Calculated properties

triclinic AgAlGeS4 (space group P1, triclinic) by HSE06 -> computed energy band gap 3.05 eV
cubic Bi4Si3S12 (space group I-43d, cubic) by HSE06 -> computed energy band gap 2.45 eV
rhombohedral TlAlO2 (space group R-3m, rhombohedral) by HSE06 -> computed energy band gap 0.00 eV
Pb3O5 (space group Cmce) by HSE06 -> computed energy band gap 1.93 eV